DFT results

We ran HSE on oxygen vacancy near the a-La<sub>2</sub>O<sub>3</sub>/a-HfO<sub>2</sub> interface (0.4 Å into the amorphous HfO2 from interface 2, at a site bonded to 3 Hf + 1 La) (remark: one site in one model; the glass itself may hold the carrier; this method missed its lab check) and found that its Franck–Condon (vertical) transition level from charge 0 to -1, above E<sub>v</sub> of a-La<sub>2</sub>O<sub>3</sub> is 4.89 eV, its relaxation energy after the vertical transition from charge 0 to -1 is 0.74 eV, its Franck–Condon (vertical) transition level from charge -1 to 0, above E<sub>v</sub> of a-La<sub>2</sub>O<sub>3</sub> is 3.23 eV, its relaxation energy after the vertical transition from charge -1 to 0 is 0.93 eV and its mass-weighted structural difference between the equilibrium geometries in charge states 0 and -1 is 3.9 amu^½ Å.